DFT results

crystal	case	method	remark	eQV_zz/h for the technetium-99 nucleus [MHz]
rutile (TiO<sub>2</sub>)	Tc substitutional on Ti (Tc<sub>Ti</sub>), charge -1, spin 1, about D2h symmetry, nucleus: Tc with 6 O at 2.00 to 2.05 Å, part of the defect and with the most spin	PBEsol on HSE06 geometries	not checked against measurements	-16.9